DFT results

crystal  system  method  remark  result
monoclinic hafnium(IV) oxide  nearest-neighbor Nb$_\text{Hf}$–S$_\text{O}$ pair, charge -1, spin 1, on the O site with 3 Hf at a mean 2.08 Å, about C1 symmetry, nucleus: O with 3 Hf at 2.12 to 2.23 Å and 1 Nb at 2.24 Å, 2.24 Å from the atom with the most spin  PBEsol on HSE06 geometries  -  ¹⁷O isotropic hyperfine coupling constant 1.78 MHz; ¹⁷O dipolar hyperfine coupling T (A∥ = a$_{iso}$ + 2T) 1.61 MHz; ¹⁷O quadrupolar coupling constant C$_{Q}$ -1.51 MHz; atomic spin population (Voronoi partitioning) 0.059 electrons
α-cristobalite SiO2(101) with 4.9 single silanols per nm²  band of the symmetric Ru-C stretch of CH bonded to two C and Ru (one mode per cell) at the reacting site before the step O-Ru(C5H5)* + HCOOH → O-Ru(O2CH)* + CpH (earlier: RuCp2 binds at O-H and loses Cp as CpH), 1.6 nm² cell  r2SCAN+rVV10  less sure, as it couples to atoms that were held  participation of the named motion in the band 66 %
C on Si's site near the interface of SiO2 on the polar faces of 4H-SiC (model 3)  1.7 Å into the amorphous SiO2 from interface 1, the Si face, (0001), of 4H-SiC against SiO2, at a site bonded to 4 O  DFT-r2SCAN  one site in one model; the same calculation in HSE06 missed its lab check  effective correlation energy U for defect charge q = -1 -1.94 eV
Ga dangling bond with two Sb and one O back-bond near the Al$_{2}$O$_{3}$/Ga-terminated GaSb(001) interface  0.2 Å into the GaSb from interface 1, the upper cation-terminated (001) face of GaSb against Al2O3, total charge 0, reaction: Ga• + H2O → Ga-OH + H  r2SCAN+rVV10  one path at one site in one model; more than one step, with one saddle converged; the released atom ends up bonded, not free; the products have a lower arrangement; not checked against measurements  energy of the transition state relative to the final state 0.83 eV